Computed values

## aniline adsorbed on bare bixbyite In2O3(111), molecular adsorbate, areal density 0.56 nm⁻²
r2SCAN+rVV10 results
slab deformation energy: 0.12 eV
ΔE_def of the adsorbate: 0.02 eV
interaction energy between the deformed adsorbate and the deformed surface: -1.93 eV
nonlocal dispersion contribution to the adsorption energy: -0.52 eV

## Rh2Si(011) surface (#62), outer planes as cut: Rh2/Rh2/Si2/Si2 at depths of 0.0/0.9/1.1/2.1 Å, axes: 5.5 × 3.9 × 7.4 Å
r2SCAN+rVV10//rev-vdW-DF2 results
remark: not checked against measurements
γ_surf: 2.75 J/m2

## low-cristobalite SiO2(101) carrying 4.9 single silanol (≡Si–OH) sites per nm², etch step (*O)3Si(NH2) + H2O(g) → (*O)2Si(NH2)(OH) + *OH (H2O breaking the Si-O back bond), 1.63 nm² supercell
rev-vdW-DF2//r2SCAN+rVV10 results
remark: not checked against measurements
adsorption energy of the pre-reaction complex (negative if exothermic): -0.53 eV
ΔE_rxn from isolated reactants to product: 0.61 eV
relative energy of the product at the best site found (separated reactants as zero): -0.09 eV

## Pd7Se2 (#14), structure optimized with r2SCAN, axes chosen so that c > a > b
PBEsol + Boltzmann transport with a constant relaxation time results
remark: the same calculation in r2SCAN missed its lab check on Hall coefficients for a constant mean free path; the mean Hall coefficient's sign depends on the scattering that is assumed
direction-averaged ordinary low-field Hall coefficient RH at 295 K (negative for electrons): 2.17 ×10⁻¹⁰ m³/C

## gaseous GeClI, name: chloroiodogermylene
ωB97X-D3(BJ) results
charge on the Ge atom from Hirshfeld population analysis (HPA): 0.32 e
charge on the Cl atom from Hirshfeld population analysis (HPA): -0.18 e
charge on the I atom from Hirshfeld population analysis (HPA): -0.14 e

## polar orthorhombic Hf0.5Zr0.5O2 (space group 29) with cation-site Fe at 18.8% and compensating O vacancies on 4.69% of the O sublattice, fully relaxed, single Hf13Zr13Fe6O61 SQS
DFT-LDA results
remark: not checked against measurements
a-axis lattice constant: 5.148 Å
b: 4.970 Å
lattice parameter c: 4.995 Å

## formation of RhO* and hfac* from RhO(hfac)* on the Rh(111) substrate, hfac: hexafluoroacetylacetonate
r2SCAN+rVV10//rev-vdW-DF2 results
remark: this method puts whole depositions too far uphill; the slab's lower magnetic state isn't used
reaction energy at infinite separation of the adsorbed species: 0.54 eV

## NbPS (Immm), r2SCAN structure, axes a < b < c
LAK + Boltzmann transport with a constant relaxation time results
remark: the same calculation in r2SCAN missed its lab check on Hall coefficients for a constant mean free path; so anisotropic that a polycrystal's value can lie far from the mean
ordinary RH (B ∥ a, B → 0, 295 K): 0.634 ×10⁻¹⁰ m³/C
weak-field ordinary Hall coefficient at 295 K with the magnetic field along the b axis: -7.30 ×10⁻¹⁰ m³/C
ordinary Hall resistivity per unit field ρH/B at 295 K for weak B along c (negative for electron-like conduction): -3.58 ×10⁻¹⁰ m³/C
direction-averaged ordinary low-field Hall coefficient RH at 295 K (negative for electrons): -3.41 ×10⁻¹⁰ m³/C

## zinc-blende GeSi (F-43m), Ag on Ge's site
DD-RSH-CAM results
remark: less sure for a partly filled d or f shell
charge-state transition level (+1/0) referenced to the VBM: 0.20 eV
charge-state transition level (+1/0) under the CBM: 0.81 eV
charge-state transition level (0/-1) referenced to the VBM: 0.54 eV
charge-state transition level (0/-1) under the CBM: 0.47 eV

## gas-phase dissociative ionization e⁻ + Ti(allyl)Cl3 → TiCl3 + allyl⁺ + 2 e⁻
PBE0-D3(BJ)//ωB97X-D3(BJ) results
remark: not checked against measurements
thermodynamic threshold (T = 0 K): 9.91 eV

## amorphous gallium zinc oxide with an atomic Ga:Zn ratio of 1:5, Ga atom (neighbours O at 1.82, 1.84 and 1.84 Å; nearest metal Zn at 2.88 Å; 1.71 Å from the defect) with the most spin in its sphere at an O vacancy (charge +1; the missing O was bonded to 1 Ga and 3 Zn; nearest metals Ga at 1.7 Å, Zn at 1.9 Å, Zn at 2.2 Å, Zn at 2.7 Å and Zn at 3.3 Å)
HSE06 on r2SCAN geometries results
remark: a learned potential made the glass; the structure isn't a minimum in HSE06; this form is never the stable one in HSE06
site-projected s spin magnetisation (PAW sphere): 0.028 electrons
p-electron spin moment of the atom within its PAW sphere: 0.063 electrons
on-site d spin population (PAW sphere): 0.019 electrons

## amorphous In-Ga-Zn oxide (In:Ga:Zn = 4:2:3), Zn atom (bonded to 4 O; 2.90 Å from the defect) at interstitial H (charge +1; as a hydroxyl; nearest metals Zn at 2.3 Å, Zn at 2.4 Å, Zn at 2.8 Å, In at 2.9 Å and Zn at 2.9 Å)
HSE06 on r2SCAN geometries results
remark: such values missed their lab check; a learned potential made the glass
C_Q(⁶⁷Zn): -11.3 MHz

## (111)-oriented palladium with a clean surface, etch step CHF3(g) → CHF2 (on 1 Pd) + F (on 3 Pd) (CHF3 breaking its C-F bond), surface unit cell of 1.05 nm²
r2SCAN+rVV10 results
remark: not checked against measurements; r2SCAN+rVV10's magnetism here may be an artefact
adsorption energy of the unreacted molecule (negative = exothermic): -0.32 eV
reaction energy referenced to the separated reactants: 0.21 eV

## gas-phase reaction In(hfac) + H2O → In(OH) + Hhfac, hfac: hexafluoroacetylacetonato
ωB97M(2)//PBE0-D3(BJ) results
remark: not checked against measurements
reaction enthalpy ΔHr at T = 298 K: 94.8 kJ/mol

## HfO4Zr (#7), Hf-site Cu (CuHf), total magnetization (μB): 2 for q = -1, 1 for q = -2
DFT (r2SCAN) results
remark: such values missed their lab check
0 K emission peak width (FWHM) for capture of a CBM electron by the -1 charge state: 0.51 eV

## bare Si(100), with buckled dimers (p(2×2)) versus amorphous Si2N2O with 1.7 NH2, 3.4 OH and 3.4 NH per nm², initial uptake of SiHCl3 with no inhibitor, precursor at 10 Pa
transition-state theory on optB88-vdW//r2SCAN+rVV10 (no better than guessing on published processes) results
remark: r2SCAN+rVV10 missed its lab check on sticking probabilities; first steps on ideal surfaces, not a film's selectivity; one patch of a glass that a learned potential made; the slab has a lower form; this approach missed its lab check on selectivity
log10 of the ratio of the uptake rate on bare Si to that on Si2N2O at 400 °C: 1.1
log10 of the ratio of the uptake rate on bare Si to that on Si2N2O at 500 °C: 1.2
log10 of the ratio of the uptake rate on bare Si to that on Si2N2O at 600 °C: 0.9